Calculated properties

Al–N bond cleavage in Al(OH)2(H2O)-NHAl(OH)2(H2O) (a cluster model of AlN) by OH⁻ in aqueous solution, 3 additional explicit water molecules, 1 M etchant, hydrolysis by PBE0-D3(BJ)/SMD//B3LYP-D4 (remark: this method missed its lab check; the change with temperature is unreliable; the metal has fewer neighbors than in many solids, so may react far more easily than its film; the metal may hold too few waters; ωB97M-V's barriers on metals are below measured ones; forms with a further bridge, which can be much lower, were left out) => log10 of the Eyring rate per bond in s⁻¹ (80 °C, 1 mol/L of etchant) 5.0
In-Ga-Zn oxide (amorphous, 10:1:1 metal atomic ratio), In atom (bonded to 5 O at 2.06 to 2.21 Å) (the highest in coupling of 3 such), melt-quench model no. 1, without defects by HSE06 on r²SCAN geometries (remark: such values missed their lab check, which had only other elements; a learned potential made the glass; the sign means little, as η is near 1) => quadrupole coupling C_Q of ¹¹⁵In 272 MHz
the gas-phase dissociation GeFBr → GeBr + F by B2GP-PLYP-D3(BJ)//ωB97X-D3(BJ) (remark: not checked against measurements) => bond dissociation energy at 0 K 5.35 eV
bare Ru(0001), F atom (bonded to 3 Ru of the surface; one of 2 alike) of reacted F2 (split into 2 × F (on Ru)), coverage 0.99 per nm² by r²SCAN on r²SCAN+rVV10 geometries (remark: other products may be lower) => Bader charge of F (ground state) -0.66 e, Bader charge of F (with the core hole, counting its charge) -0.05 e, adsorbate's gain of Bader electrons with the core hole (which overstates the charge transfer) 0.40
the reaction HCOOH* → CHOH* + O* on Mo(110) precovered with 6.2 O per nm², 1.12 nm² cell by harmonic transition-state theory on r²SCAN+rVV10//rev-vdW-DF2 (remark: the same calculation in rev-vdW-DF2 missed its lab check on clean surfaces' barriers; the barrier may be too high, as the path starts above the reactants' lowest state) => log10 of the backward rate constant in s⁻¹ (300 °C, per site at unit coverages) -1.0
GaAs (F-43m, No. 216), under [100] uniaxial compressive stress by DFT-r2SCAN (remark: on a k-mesh that may miss the band edges) => calculated band gap (at 10% compressive strain) 0.38 eV, calculated band gap (at 12% compressive strain) 0.11 eV, calculated band gap (at 14% compressive strain) 0.00 eV, calculated band gap (at 16% compressive strain) 0.00 eV, calculated band gap (at 18% compressive strain) 0.00 eV, calculated band gap (at 20% compressive strain) 0.00 eV
a Si dangling bond (backed by two Si and one O) near the interface of HfSiO4 on Si(001), 0.6 Å into the Si from interface 2, the lower (001) face of Si against HfSiO4, total charge 0, reaction: Si• + HF → Si-F + H by DFT-HSE06 (remark: one path at one site in one model; the released atom ends up bonded, not free; an end point may not be fully relaxed; more than one step, with one saddle converged; not checked against measurements) => energy of the transition state relative to the neutral dangling bond alone and HF in the gas 1.05 eV
reaction in water in which H2O2 oxidizes the Si–C bond of Si(OSiH3)3-CH3 (a molecular model of an organosilicate low-k material), extra explicit H2O: 3, etchant: 1 M, path: alternative to the lowest found, mechanism: one-step oxidation by ωB97M-V/C-PCM//B3LYP-D4 (remark: this method missed its lab check) => Gibbs energy barrier at 25 °C (largest rise from the reactants or any minimum reached first) 182.2 kJ/mol